Computed values

zinc tin sulfide ZnSnS3 (R-3) | DFT (r2SCAN) | electron effective mass: 0.19 m_e
Ge5SSe3Te (R3m) | DFT-PBEsol (remark: doubtful: the gap is so narrow that the bands may be inverted) | electron effective mass: 0.14 m_e
barium strontium titanium oxide BaSr2Ti3O9 (P-3m1), uniaxial [11-20] strain of +0.8% | DFT (r2SCAN) | electron effective mass: 0.62 m_e
scheelite-type barium tungstate, shear strain of +2.25% between the [001] and [110] directions | optB88-vdW (remark: doubtful) | electron effective mass: 1.55 m_e
Al4SnSb2Se (I-42m), with the lattice vectors of Ga4SnSb2Se | DFT-PBEsol (remark: doubtful) | electron effective mass: 0.13 m_e
palmierite-type Ba3Nb2O8 (R-3m) | hybrid DFT (HSE06) | electron effective mass: 0.43 m_e
ordered GeSe0.5Te0.5, freestanding sheet | rMS-RPBEl | electron effective mass: 0.10 m_e
boron nitride (BN) (Fmm2), shear strain of +4.5% between the [100] and [010] directions | TASK | electron effective mass: 0.46 m_e
C2F3N (P21/c), at 1.5 GPa | r2SCAN+D3(BJ)+SOC (remark: doubtful) | electron effective mass: 2.95 m_e
tetragonal barium molybdate, uniaxial [100] strain of +1.5% | DFT-PBEsol (remark: doubtful) | electron effective mass: 2.36 m_e
Te2SeSO8 (Cm), uniaxial [100] strain of -2.4% | DFT-PBEsol | electron effective mass: 0.50 m_e
Sn4TeS7 (P3m1), +1.5% biaxial strain in the (0001) plane | rVV10 (remark: doubtful) | electron effective mass: 0.11 m_e
SnTeS4 (P-1), +1% equibiaxial strain in (100) | r2SCAN+D3(BJ) | electron effective mass: 0.54 m_e
C2HCl5 (Pnma), at 1 gigapascals | rVV10 | electron effective mass: 2.26 m_e
ordered Zr0.5Ti0.5O2 (P-42_1m) | hybrid DFT (HSE06) (remark: doubtful) | electron effective mass: 1.19 m_e
SrB2PbS6 (R-3) | DFT (r2SCAN) (remark: doubtful) | electron effective mass: 0.64 m_e
wolframite InTaO4 (P2/c), +2% biaxial strain in the (010) plane, other dimensions held | mBJ | electron effective mass: 1.20 m_e
indium gallium sulfide InGa2S3 (C2/m) | r2SCAN+D3(BJ) | electron effective mass: 0.35 m_e
rubidium calcium magnesium antimonide Rb2CaMgSb2 (P-4m2) | optB88-vdW | electron effective mass: 0.15 m_e
silicon carbide (SiC) (P3m1), +2% equibiaxial strain in (11-20) | GFN1-xTB (tight binding) | electron effective mass: 0.62 m_e [expt.: unstrained SiC (alpha, wurtzite, P63mc): electron mass = 0.6 m_e (300 K)]
C6Cl4O6Ru2 (C2/m), at 2 gigapascals | hybrid DFT (HSE06) | electron effective mass: 2.20 m_e
indium zinc oxide In2Zn2O5 (P-3m1) | AM05 | electron effective mass: 0.19 m_e
C6H13ClN2 (Cmc2_1) | rVV10 | electron effective mass: 1.37 m_e
cesium potassium indium fluoride CsKIn2F6 (R3) | GLLB-SC (remark: doubtful) | electron effective mass: 0.78 m_e
C10H14O4Pt (P-1) | HSE06+D3 (remark: doubtful) | electron effective mass: 2.53 m_e
cesium potassium indium oxide CsKIn2O2 (Cm) | MS-PBEl | electron effective mass: 0.51 m_e
Al2GeSe (I-42d), -2.4% equibiaxial strain in (001) | DFT-PBEsol | electron effective mass: 0.32 m_e
titanium tungsten oxide TiWO5 (Pmc2_1), +1.5% strain along [100], no Poisson relaxation | DFT-PBEsol | electron effective mass: 1.10 m_e
AlPSSe3 (P1) | DFT-PBEsol | electron effective mass: 0.58 m_e
Na-Ba-Hg-Bi compound NaBaHgBi (F-43m), ε_biax = +1.5% in the (111) plane, all other strains zero | MS2 (remark: doubtful) | electron effective mass: 0.41 m_e
magnesium cadmium tin oxide Mg2CdSn3O6 (Cm) | DFT-PBEsol | electron effective mass: 0.29 m_e
NaCuBi2O2S2 (P-4m2) | WC | electron effective mass: 0.21 m_e